First-principles data

SbPS4 (C2221) by r2SCAN → bandgap (r2SCAN, SOC not included) 2.07 eV
Ag4O2N2S (Pna21) by r2SCAN → bandgap (r2SCAN, SOC not included) 1.01 eV
Sr5PbTe6 (C2/m) by r2SCAN → bandgap (r2SCAN, SOC not included) 2.42 eV
CsYCd2Br8 (C2/m) by r2SCAN → bandgap (r2SCAN, SOC not included) 3.28 eV
NaSr3SbO6 (R-3c) by r2SCAN → bandgap (r2SCAN, SOC not included) 3.81 eV
K2NaTlF6 (Fm-3m) by r2SCAN → bandgap (r2SCAN, SOC not included) 4.42 eV
BaV2TeO8 (P21/c) by r2SCAN → bandgap (r2SCAN, SOC not included) 2.85 eV
C8H18N2O4 (C2/m) by r2SCAN → bandgap (r2SCAN, SOC not included) 5.41 eV
SrCa3O4 (Pm-3m) by r2SCAN → bandgap (r2SCAN, SOC not included) 3.90 eV
C16H39NaO6Si3 (R3) by r2SCAN → bandgap (r2SCAN, SOC not included) 4.03 eV
CsNbV2O8 (P21/m) by r2SCAN → bandgap (r2SCAN, SOC not included) 2.98 eV
C5H7N2O3PZn (P21/c) by r2SCAN → bandgap (r2SCAN, SOC not included) 3.24 eV